an N vacancy with added 2 H near the interface of Si2N2O on Si(001), 0.2 Å into the Si from interface 1 by DFT-r2SCAN (remark: one site in one model; the passivant doesn't stay bonded at the defect; not checked against measurements) => binding energy (positive if bound) relative to 2 separate atoms of interstitial H 4.5 Å into the amorphous Si2N2O (Fermi level at mid-gap of Si) -0.75 eV